formula & space group & case & theory & γ$_{surf}$ [J/m^2] \\
\hline
Ti2NbCN2 & I4mm & (100) surface, 7.6 Å film & r2SCAN & 3.08 \\